## Y2ScAu (Imm2)
PET-OMAD-S (machine-learned potential) results
volume per atom: 25 A^3/atom

## Ga2AlTe3 (C2/m)
SevenNet-l3i5+D3(BJ) (machine-learned potential) results
volume per atom: 30 A^3/atom

## AlGaP2S6Se2 (P1)
DFT (r2SCAN) results
volume per atom: 24 A^3/atom

## Hf2V3Fe (P6_3/mmc)
DFT (PBEsol) results
volume per atom: 15 A^3/atom

## RhSb3S8 (R-3m)
r2SCAN+D3(BJ) results
volume per atom: 22 A^3/atom

## Zn4Se2TeS (Pm)
SevenNet-0+D3(BJ) (machine-learned potential) results
volume per atom: 23 A^3/atom

## ScZrFeGe2 (C2/m)
DFT (PBEsol) results
volume per atom: 16 A^3/atom

## Fr2NbSeBr5 (I4mm)
DFT (r2SCAN) results
volume per atom: 37 A^3/atom

## PtNi6Cu (P4/mmm)
DFT (PBEsol) results
volume per atom: 11 A^3/atom

## CoGe2 (I4/mcm)
DFT (r2SCAN) results
volume per atom: 14 A^3/atom

## Zr3Ir2RhAl3 (P-62m)
DFT (r2SCAN) results
volume per atom: 17 A^3/atom

## Y4SnSbSeS (P2/m)
DFT (r2SCAN) results
volume per atom: 26 A^3/atom

## SrIrCuZn (R3m)
DFT (r2SCAN) results
volume per atom: 21 A^3/atom

## Ta2WMo8 (C2/m)
EAM (force field) results
volume per atom: 16 A^3/atom

## In4Ga (P-1)
HISS results
volume per atom: 25 A^3/atom

## Ga3AlBAs5 (Cm)
DFT (PBEsol) results
volume per atom: 21 A^3/atom

## Ag2Cu2Pd (Amm2)
SevenNet-0 (machine-learned potential) results
volume per atom: 15 A^3/atom

## LiTlCl4 (C2/m)
MACE-MPA-0+D3(BJ) (machine-learned potential) results
volume per atom: 24 A^3/atom

## Zr2Ni3 (Cmce)
hybrid DFT (HSE06) results
volume per atom: 15 A^3/atom

## Sc4HfN5 (Immm)
PET-OMAD-S (machine-learned potential) results
volume per atom: 11 A^3/atom

## Rb2IBrF2 (Cmcm)
hybrid DFT (HSE06) results
volume per atom: 30 A^3/atom

## CsPbAs (R3m)
DFT (PBEsol) results
remark: doubtful: it relaxed to a cell whose proportions differ from the given one's by over 8%
volume per atom: 37 A^3/atom

## BaMgAu (P-62m)
DFT (PBEsol) results
volume per atom: 28 A^3/atom

## Tl2ZnF4 (I4/mmm)
DFT (PBEsol) results
volume per atom: 17 A^3/atom